Computed values

At the transition-state theory on rev-vdW-DF2//r2SCAN+rVV10 level, RuO4 adsorbed on a full inhibitor layer of butanal (bound by butanal → C4H8O*; 0.9 per nm²) on a-Si<sub>3</sub>N<sub>4</sub> with 4.3 NH<sub>2</sub>/nm² and 4.3 NH/nm² (1.16 nm² cell) (remark: not checked against measurements; one patch of a glass that a learned potential made; the slab has a lower form; with estimated vibrations) shows an Arrhenius parameter E<sub>a</sub> of molecular desorption at 250 °C of 0.50 eV, a log10 k<sub>des</sub> (k<sub>des</sub> in s⁻¹) for desorption of the intact molecule at 150 °C of 9.4, a log10 k<sub>des</sub> (k<sub>des</sub> in s⁻¹) for desorption of the intact molecule at 250 °C of 10.5 and a log10 k<sub>des</sub> (k<sub>des</sub> in s⁻¹) for desorption of the intact molecule at 350 °C of 11.3.

According to HSE06 ΔSCF on r2SCAN+rVV10 geometries, an O atom (in C12H29HfO4; bonded to H, C and Hf; donating an H bond to O) of reacted Hf(OiPr)4 (turned into C12H29HfO4 (with H from the slab, on O)) on hydroxylated α-cristobalite SiO<sub>2</sub>(101) (single silanols, 4.9 OH/nm²) (coverage 0.61 per nm²) (remark: its lab check passed, but had no case like this; other products may be lower) has a BE(O 1s) relative to E<sub>vac</sub> of the surface prior to adsorption (single-line experimental calibration) of 538.45 eV and a XPS chemical shift of O 1s from the substrate component of 0.50 eV.

According to optB88-vdW//rev-vdW-DF2, the decomposition of chemisorbed or physisorbed CH<sub>3</sub>O to surface-bound CH<sub>3</sub> and O on Ni/Si-terminated NiSi(111) (remark: not checked against measurements) has a reaction energy with each species adsorbed separately of -1.39 eV.

According to r2SCAN on r2SCAN+rVV10 geometries, Gd impurity replacing Zr at the 180° DW on (100) in the polar o-phase (Pca2_1) of ZrO<sub>2</sub> (with the tetragonal pattern reversed and the polar layers in register, charge -1, defect at (0, 0, 0) of the non-polar parent's cell, one defect per 51 Å² of wall, wall moving with oxygen crossing the cation plane) (remark: not checked against measurements; uncorrected for its images' field, which can attract the wall) has an easier-direction activation barrier for a domain-wall step across the defect of 0.021 eV, an energy barrier for the DW to step through the point defect, hard direction of motion of 0.199 eV, an overall activation energy for the domain wall to cross the defect, easier direction of 0.268 eV and a highest overall energy barrier for domain-wall motion past the defect in the harder direction of 0.269 eV.

At the r2SCAN + spin-orbit coupling level, CPbY<sub>3</sub> (space group Pm-3m, No. 221) (r2SCAN structure) shows a G/A (ballistic) across (001) of 0.357 ×10¹⁵ S/m², a G/A (ballistic) across (110) of 0.338 ×10¹⁵ S/m² and a G/A (ballistic) across (111) of 0.336 ×10¹⁵ S/m².

According to r2SCAN ΔSCF on r2SCAN+rVV10 geometries, a C atom (bonded to 3 H and N; one of 6 alike) of intact adsorbed HfCp(NMe2)3 on amorphous HfO2 with 6.7 OH per nm² (coverage 0.84 per nm²) (remark: its lab check passed, but had no case like this; one small patch, and a learned potential made the glass; at best metastable, as a reacted form is lower; a bond of the surface opens) has a BE(C 1s) relative to E<sub>vac</sub> of the surface prior to adsorption (single-line experimental calibration) of 290.18 eV.

According to HSE06 on r2SCAN geometries, an O atom (bonded to 4 In at 2.20 to 2.23 Å) in InGaZnO<sub>4</sub> in a low-density amorphous state at 5.53 g/cm³ (defect-free, quenched sample 5) (remark: such values missed their lab check; a learned potential made the glass) has a C_Q(¹⁷O) of -1.70 MHz.

According to optB88-vdW//rev-vdW-DF2, Al(CH3CH(CH3)O) adsorbed on Al-terminated Al3Ti(110) (remark: the same calculation in rev-vdW-DF2 missed its lab check) has a ΔE<sub>f</sub> [Al(s), CH<sub>4</sub>(g), H<sub>2</sub>O(g), H<sub>2</sub>(g) reference] of 0.52 eV.

According to rev-vdW-DF2, NH<sub>2</sub>NH adsorbed on the Mo(110) surface with 1.7 preadsorbed Cp ligands per nm² (1.75 nm² cell) (remark: this method missed its lab check on clean surfaces) has a formation energy referenced to gas-phase NH<sub>3</sub> and H<sub>2</sub> of -0.15 eV.

According to rev-vdW-DF2, B atom adsorbed on the Al-terminated Al<sub>3</sub>Ta(110) surface has a shortest interfacial B–Al bond, adsorbate B to surface Al of 2.15 angstrom and a shortest interfacial B–Ta bond, adsorbate B to surface Ta of 2.17 angstrom.

At the LDA on r2SCAN+rVV10 geometries level, the 2-cation-layer α-Al<sub>2</sub>O<sub>3</sub>(11-20) slab (corundum, R-3c) in vacuum (indexed on a 4.8 × 4.8 × 13.0 Å cell, bare) (remark: not checked against measurements; it may have no barrier to the lower form; only metastable) shows a surface energy (mean of both faces) of 2.3 J m-2, an energy relative to the bulk α (corundum, R-3c) phase of 1272.1 meV per cation and an absolute difference in E<sub>vac</sub> between the top and bottom surfaces of 0.00 eV.

According to r2SCAN with a full core hole, an O atom (neighbours Ga at 1.89 Å (which has 4 O), Zn at 1.97 Å (4 O), Zn at 2.01 Å (4 O), Zn at 2.04 Å (4 O); 2.21 Å from the defect) at an O vacancy (charge +2; the missing O was bonded to 2 Ga and 1 Zn; nearest metals Ga at 1.7 Å, Zn at 1.9 Å, Ga at 1.9 Å, Zn at 3.3 Å and In at 3.3 Å) in amorphous InGaZnO_x (In/Ga/Zn molar ratio 1/1/2) (1 eV broadening, energy scale calibrated to ZnO's measured peak) (remark: such values missed their lab check; a learned potential made the glass; the structure isn't a minimum in HSE06; includes a lasting rearrangement of the glass) has an O K-edge onset energy (σ = 0.25 Mb) of 532.76 eV, an O K-edge XAS centroid (528–548 eV) of 538.58 eV, an E<sub>peak</sub> (O K-edge XAS, peak 1 of 2) of 535.4 eV and an O K-edge absorption peak energy (2nd of 2 peaks) of 546.1 eV.